an extra Ni atom in amorphous GeO2, Fermi level at mid-gap
functional: r²SCAN+rVV10 on r²SCAN geometries
remark: not checked against measurements; a learned potential made the glass
most stable charge state: 2 e

amorphous TeO$_{2}$ with one added K atom, Fermi energy at midgap
functional: DD-PBE0 on r²SCAN geometries
remark: not checked against measurements; a learned potential made the glass
most stable charge state: 1 e

amorphous SrTiO$_{3}$ with one added Ir atom, Fermi energy at midgap
functional: r²SCAN+rVV10 on r²SCAN geometries
remark: not checked against measurements; a learned potential made the glass
most stable charge state: 1 e

SiC (P63mc), interstitial O at the C core of the Frank partial of vacancy type, 4H polytype, Burgers vector 1/4[0001], line along ⟨11-20⟩, fault plane (0001), lowest core structure found, one defect per 12.3 Å of line
functional: HSE06 on r²SCAN geometries
remark: not checked against measurements
most stable charge state at the dislocation core with the Fermi level at mid-gap: 1 e
thermodynamically stable defect charge state in bulk, midgap Fermi level: 0.00 e
ε(+2/+1) − E$_{VBM}$,bulk at the core: 1.16 eV
ε(+1/0) − E$_{VBM}$,bulk at the core: 1.69 eV
ε(0/-2) − E$_{VBM}$ in the bulk: 2.50 eV

one Sc interstitial in FSG (SiOF) with 7% F, Fermi energy at midgap
functional: r²SCAN+rVV10 on r²SCAN geometries
remark: not checked against measurements; the glass is a bond-switching model
most stable charge state: 1 e

an extra Al atom in amorphous La2Hf2O7, Fermi level at mid-gap
functional: PBEsol on r²SCAN geometries
remark: not checked against measurements; a learned potential made the glass
most stable charge state: 3 e

amorphous LaAlO$_{3}$ with one added In atom, Fermi energy at midgap
functional: r²SCAN
remark: not checked against measurements; a learned potential made the glass
most stable charge state: 3 e

an extra Ir atom in amorphous MgSiO3, Fermi level at mid-gap
functional: HSE06 on r²SCAN geometries
remark: not checked against measurements; a learned potential made the glass
most stable charge state: 1 e

GaAs (No. 216), As-site Ge at the 90° Ga-core Shockley partial, Burgers vector 1/6⟨112⟩, line along ⟨110⟩, glide plane (111), core structure: glide set, with the double-period reconstruction, one defect per 16.0 Å of line
functional: HSE06 on r²SCAN geometries
remark: not checked against measurements
most stable charge state at the dislocation core with the Fermi level at mid-gap: 1 e
thermodynamically stable defect charge state in bulk, midgap Fermi level: -1 e

amorphous Zn$_{2}$SiO$_{4}$ with one added Zn atom, Fermi energy at midgap
functional: r²SCAN+rVV10 on r²SCAN geometries
remark: not checked against measurements; a learned potential made the glass
most stable charge state: 2 e

GaN (No. 186), substitutional Cu on the Ga site at a perfect basal ⟨a⟩ screw dislocation, Burgers vector 1/3⟨11-20⟩, line along ⟨11-20⟩, core structure: shuffle set, in the middle of a six-membered ring, one defect per 12.7 Å of line
functional: HSE06 on r²SCAN geometries
remark: not checked against measurements
most stable charge state at the dislocation core with the Fermi level at mid-gap: -1 e
thermodynamically stable defect charge state in bulk, midgap Fermi level: -1 e
ε(0/-1) − E$_{VBM}$,bulk at the core: 0.99 eV
ε(+1/0) − E$_{VBM}$ in the bulk: 0.30 eV
ε(0/-1) − E$_{VBM}$ in the bulk: 1.01 eV
ε(-1/-2) − E$_{VBM}$ in the bulk: 2.91 eV

Si (Fd-3m), interstitial He at the Frank partial of interstitial type, Burgers vector 1/3⟨111⟩, line along ⟨110⟩, fault plane (111), core structure: 5/7 ring, with every atom fourfold, one defect per 15.4 Å of line
functional: HSE06 on r²SCAN geometries
remark: not checked against measurements
most stable charge state at the dislocation core with the Fermi level at mid-gap: 0.00 e
thermodynamically stable defect charge state in bulk, midgap Fermi level: 0.00 e

amorphous Zn$_{2}$SiO$_{4}$ with one added Ca atom, Fermi energy at midgap
functional: DD-PBE0 on r²SCAN geometries
remark: not checked against measurements; a learned potential made the glass
most stable charge state: 2 e

amorphous HfO$_{2}$ with one added Pt atom, Fermi energy at midgap
functional: HSE06 on r²SCAN geometries
remark: not checked against measurements; a learned potential made the glass
most stable charge state: 0.00 e

amorphous Al$_{3}$O$_{3}$N with one added Ag atom, Fermi energy at midgap
functional: r²SCAN
remark: not checked against measurements; a learned potential made the glass
most stable charge state: 1 e

amorphous As$_{2}$Se$_{3}$ with one added Al atom, Fermi energy at midgap
functional: r²SCAN+rVV10 on r²SCAN geometries
remark: the same calculation in r2SCAN missed its lab check; a learned potential made the glass; the guest binds to a flaw of the glass in some cells
most stable charge state: 1 e

excess Ag atom dissolved in OSG (SiCOH) with 1 methyl : 3 Si, Fermi energy at midgap
functional: DD-PBE0 on r²SCAN geometries
remark: not checked against measurements; the glass is a bond-switching model
most stable charge state: 1 e

amorphous GeSe with one added Li atom, Fermi energy at midgap
functional: HSE06 on r²SCAN geometries
remark: not checked against measurements; a learned potential made the glass
most stable charge state: 1 e

extra Y atom in amorphous sp²-bonded BN, Fermi energy at midgap
functional: r²SCAN+rVV10 on r²SCAN geometries
remark: not checked against measurements; the glass is a bond-switching model
most stable charge state: 1 e

amorphous La$_{2}$O$_{3}$ with one added Ir atom, Fermi energy at midgap
functional: DD-PBE0 on r²SCAN geometries
remark: not checked against measurements; a learned potential made the glass
most stable charge state: 2 e

an extra Mg atom in amorphous Zn2SiO4, Fermi level at mid-gap
functional: r²SCAN+rVV10 on r²SCAN geometries
remark: not checked against measurements; a learned potential made the glass
most stable charge state: 2 e

amorphous LaAlO$_{3}$ with one added Ti atom, Fermi energy at midgap
functional: r²SCAN+rVV10 on r²SCAN geometries
remark: not checked against measurements; a learned potential made the glass
most stable charge state: 4 e

interstitial Y atom in phosphosilicate glass with P/Si ratio 1/8, Fermi energy at midgap
functional: r²SCAN
remark: not checked against measurements; the glass is a bond-switching model
most stable charge state: 1 e

amorphous HfAl$_{2}$O$_{5}$ with one added Rh atom, Fermi energy at midgap
functional: r²SCAN+rVV10 on r²SCAN geometries
remark: not checked against measurements; a learned potential made the glass
most stable charge state: 1 e

an extra Co atom in phosphosilicate glass with one P to eight Si, Fermi level at mid-gap
functional: r²SCAN
remark: not checked against measurements; the glass is a bond-switching model
most stable charge state: 1 e

ZnTe (No. 216), substitutional S on the Te site at the Te-core 30° Shockley partial, b = 1/6⟨112⟩, ξ ∥ ⟨110⟩, slip plane (111), lowest-energy core configuration found, one defect every 17.3 Å along the line
functional: HSE06 on r²SCAN geometries
remark: not checked against measurements
most stable charge state at the dislocation core with the Fermi level at mid-gap: 0.00 e
thermodynamically stable defect charge state in bulk, midgap Fermi level: 0.00 e
ε(+2/0) − E$_{VBM}$,bulk at the core: 0.81 eV

Ge (No. 227), C interstitial at the Lomer dislocation, Burgers vector 1/2⟨110⟩, line along ⟨110⟩, glide plane (001), core structure: 5/7 ring, one defect per 16.1 Å of line
functional: HSE06 on r²SCAN geometries
remark: not checked against measurements; an electronic state is unsure; the crystal between the cell's cores is strongly sheared
most stable charge state at the dislocation core with the Fermi level 12% of the way up the gap: 0.00 e
equilibrium charge state q in the bulk for E$_{F}$ = E$_{VBM}$ + 12% of E$_{g}$: 1 e
ε(+1/0) − E$_{VBM}$ in the bulk: 0.32 eV
ε(0/-1) − E$_{VBM}$ in the bulk: 0.70 eV

amorphous MgSiO$_{3}$ with one added Ni atom, Fermi energy at midgap
functional: PBEsol on r²SCAN geometries
remark: not checked against measurements; a learned potential made the glass
most stable charge state: 1 e

an extra In atom in amorphous Ga2O3, Fermi level at mid-gap
functional: PBEsol on r²SCAN geometries
remark: not checked against measurements; a learned potential made the glass
most stable charge state: 3 e

amorphous GeS$_{2}$ with one added Na atom, Fermi energy at midgap
functional: r²SCAN+rVV10 on r²SCAN geometries
remark: not checked against measurements; a learned potential made the glass; the cell was lower at charge 0, which isn't counted; the guest binds to a flaw of the glass in some cells
most stable charge state: 1 e

an extra Mg atom in amorphous SnO2, Fermi level at mid-gap
functional: DD-PBE0 on r²SCAN geometries
remark: not checked against measurements; a learned potential made the glass
most stable charge state: 2 e

amorphous Sc$_{2}$O$_{3}$ with one added Co atom, Fermi energy at midgap
functional: HSE06 on r²SCAN geometries
remark: not checked against measurements; a learned potential made the glass
most stable charge state: 2 e